AlNbAs2Br2, 2D sheet, biaxial in-plane strain ε = +1.6%
functional: PBEsol
remark: doubtful
electron affinity: 5.05 eV

SbScSeTe2, sheet
functional: HSEsol
remark: doubtful
electron affinity: 3.55 eV

Mo3S4Se2, sheet
functional: HSE06@PBE
remark: doubtful
electron affinity: 3.76 eV

antimony trisulfide (Sb2S3), 2D sheet, biaxial in-plane strain ε = +0.8%
functional: revPBE+D3(BJ)
electron affinity: 4.44 eV

HfSnSeS3, sheet, +2% uniaxial strain along a shortest lattice vector, other dimensions held
functional: PBEsol
electron affinity: 6.24 eV

cadmium bromide (CdBr2), 2D sheet
functional: PBE
electron affinity: 4.06 eV

WSeTe, 2D sheet, biaxial in-plane strain ε = +1%
functional: PBEsol
remark: doubtful
electron affinity: 3.98 eV

CdPbO2, sheet, -1% biaxial strain in its plane
functional: HSE03
remark: doubtful
electron affinity: 2.36 eV